{"compound": "(OH + H)/Si(100)-(2×1) (one pair per dimer, all OH on one side of the row)", "system": "S atom (in Cl2S, which has no bond to the surface; bonded to 2 Cl) of reacted SOCl2 (split into Cl2S (with no bond to the surface) and O (on Si)), coverage 0.85 per nm²", "method": "HSE06 ΔSCF on r²SCAN+rVV10 geometries", "remark": "not checked against measurements; the surface is metastable, as it has a lower form; other products may be lower; less sure, as electrons probably drifted into a level that the hole pulls down; a charge-transfer final state, so the main line may lie higher", "E_B(S 2p3/2) − E_B(S 2p3/2 of gaseous SOCl2, site bonded to O and 2 Cl) [eV]": -5.37}
{"compound": "(100) surface of MgO, initially bare, where 5.7 O per nm² are each replaced by 2 F", "system": "recoil ejection of Mg from the surface, kick along the outward normal to the Mg atom, which has 3 Mg-O and 2 Mg-F bonds to the surface and lies 2.27 Å below the highest atom, 1.41 nm² cell at 0 K, one trajectory after a recoil of 13.92 eV", "method": "r²SCAN molecular dynamics", "ΔPE at 5.19 fs [eV]": 0.91, "ΔPE at 10.67 fs [eV]": 2.83, "ΔPE at 15.71 fs [eV]": 4.81, "ΔPE at 22.75 fs [eV]": 7.11, "ΔPE at 31.33 fs [eV]": 9.04, "ΔPE at 39.81 fs [eV]": 10.18}